Computed values

a-InGaZnO4 at a low density of 5.24 g/cm³, In atom (bonded to 5 O at 2.06 to 2.27 Å) (the lower in coupling of 2 such), defect-free, quenched sample 5 by r2SCAN meta-GGA (remark: such values missed their lab check, which had only other elements; a learned potential made the glass) => nuclear quadrupole interaction constant C_Q(¹¹⁵In) 106 MHz, asymmetry ηQ of the quadrupole coupling tensor 0.83
In2O3 in the amorphous phase, In atom (bonded to 6 O; 3.62 Å from the defect) at interstitial H (charge +1; as a hydroxyl; nearest metals In at 2.6 Å, In at 2.6 Å, In at 2.6 Å, In at 3.1 Å and In at 3.5 Å) by r2SCAN meta-GGA (remark: such values missed their lab check, which had only other elements; a learned potential made the glass) => nuclear quadrupole interaction constant C_Q(¹¹⁵In) -129 MHz, asymmetry ηQ of the quadrupole coupling tensor 0.87
a-In–Ga–Zn–O with cation ratio In:Ga:Zn = 5:1:6, In atom (bonded to 6 O; 3.94 Å from the defect) at an O vacancy holding one H (charge +1; as H on metal; the missing O was bonded to 1 In, 1 Ga and 1 Zn; nearest metals Zn at 1.8 Å, Ga at 2.0 Å, In at 2.7 Å, Zn at 3.3 Å and Zn at 3.4 Å) by HSE06 on r²SCAN geometries (remark: such values missed their lab check, which had only other elements; a learned potential made the glass) => nuclear quadrupole interaction constant C_Q(¹¹⁵In) -128 MHz
a-In-Zn-O (cation ratio In:Zn = 2:1), In atom (bonded to 6 O at 2.11 to 2.34 Å), defect-free, quenched sample 1 by LAK on r²SCAN geometries (remark: such values missed their lab check, which had only other elements; a learned potential made the glass) => nuclear quadrupole interaction constant C_Q(¹¹⁵In) 191 MHz
amorphous In-Ga oxide (In:Ga = 2:1), In atom (bonded to 5 O at 2.02 to 2.22 Å), defect-free, quenched sample 1 by HSE06 on r²SCAN geometries (remark: such values missed their lab check, which had only other elements; a learned potential made the glass) => nuclear quadrupole interaction constant C_Q(¹¹⁵In) 298 MHz
a-In–Ga–Zn–O with cation ratio In:Ga:Zn = 4:1:1, In atom (bonded to 5 O; 3.27 Å from the defect) at interstitial H (charge +1; as a hydroxyl; nearest metals Zn at 2.5 Å, In at 2.6 Å, Ga at 2.6 Å, In at 2.7 Å and In at 3.0 Å) by LAK on r²SCAN geometries (remark: such values missed their lab check, which had only other elements; a learned potential made the glass) => nuclear quadrupole interaction constant C_Q(¹¹⁵In) 308 MHz
a-In–Ga–Zn–O with cation ratio In:Ga:Zn = 3:1:2, In atom (bonded to 6 O; 3.26 Å from the defect) at interstitial H (charge -1; as H on metal; nearest metals Ga at 1.8 Å, In at 1.8 Å, Zn at 2.9 Å, In at 3.0 Å and In at 3.3 Å) by LAK on r²SCAN geometries (remark: such values missed their lab check, which had only other elements; a learned potential made the glass; usually not the lowest form at this charge; the sign means little, as η is near 1) => nuclear quadrupole interaction constant C_Q(¹¹⁵In) 333 MHz
a-In–Ga–Zn–O with cation ratio In:Ga:Zn = 2:2:1, In atom (bonded to 6 O; 3.55 Å from the defect) at interstitial H (charge -1; as a hydroxyl; nearest metals In at 2.6 Å, In at 2.6 Å, In at 2.7 Å, Ga at 2.8 Å and In at 2.8 Å) by LAK on r²SCAN geometries (remark: such values missed their lab check, which had only other elements; a learned potential made the glass; it may ionize in a larger cell; metals trap two of the electrons, and in HSE06 such forms are almost never as stable as charge +1; the sign means little, as η is near 1) => nuclear quadrupole interaction constant C_Q(¹¹⁵In) -158 MHz
a-In–Ga–Zn–O with cation ratio In:Ga:Zn = 10:1:1, In atom (bonded to 6 O; 3.17 Å from the defect) at interstitial H (charge -1; as H on metal; nearest metals In at 1.8 Å, In at 1.8 Å, In at 3.2 Å, In at 3.3 Å and In at 3.5 Å) by r2SCAN meta-GGA (remark: such values missed their lab check, which had only other elements; a learned potential made the glass; usually not the lowest form at this charge; includes a lasting rearrangement of the glass; the sign means little, as η is near 1) => nuclear quadrupole interaction constant C_Q(¹¹⁵In) -113 MHz, asymmetry ηQ of the quadrupole coupling tensor 0.98
a-In–Ga–Zn–O with cation ratio In:Ga:Zn = 4:2:3, In atom (bonded to 5 O; to 6 O without the defect; 2.47 Å from the defect) at an O vacancy (charge +2; the missing O was bonded to 2 In, 1 Ga and 1 Zn; nearest metals Ga at 2.0 Å, In at 2.1 Å, In at 2.5 Å, Zn at 2.6 Å and Zn at 3.2 Å) by LAK on r²SCAN geometries (remark: such values missed their lab check, which had only other elements; a learned potential made the glass) => nuclear quadrupole interaction constant C_Q(¹¹⁵In) -134 MHz
amorphous In-Ga-Zn oxide (In:Ga:Zn = 1:3:2), In atom (bonded to 5 O; 3.80 Å from the defect) at interstitial H (charge -1; as H on metal; nearest metals Ga at 1.6 Å, Zn at 2.0 Å, Ga at 2.6 Å, Ga at 2.9 Å and Ga at 3.0 Å) by LAK on r²SCAN geometries (remark: such values missed their lab check, which had only other elements; a learned potential made the glass; usually not the lowest form at this charge) => nuclear quadrupole interaction constant C_Q(¹¹⁵In) 385 MHz
a-In–Ga–Zn–O with cation ratio In:Ga:Zn = 3:1:1, In atom (bonded to 6 O; 2.83 Å from the defect) at interstitial H (charge +1; as a hydroxyl; nearest metals In at 2.6 Å, In at 2.7 Å, In at 2.8 Å, Ga at 2.8 Å and In at 3.0 Å) by HSE06 on r²SCAN geometries (remark: such values missed their lab check, which had only other elements; a learned potential made the glass) => nuclear quadrupole interaction constant C_Q(¹¹⁵In) -318 MHz